GGA-PBEsol run on Cr2W [I4/mmm], (001) surface plane, 4.4 Å thick finished: density of states within about 0.2 eV of the Fermi level = 1.432 states/eV per atom, spin polarisation near the Fermi level = 28.14 %, largest spin moment on one atom = 2.547 μB
EV93 run on LaRu2GeN [Cmcm], (100) surface, 5.9 Å film finished: density of states within about 0.2 eV of the Fermi level = 0.703 states/eV per atom